TeO₃ (Pnna, orthorhombic) | SG4 | energy relative to the R-3c structure 8.31 meV/atom
Lu2Se3 (C2/c) | optB86b-vdW (remark: doubtful: it includes the strain energy of another functional's geometry) | energy relative to the R-3c structure -9.47 meV/atom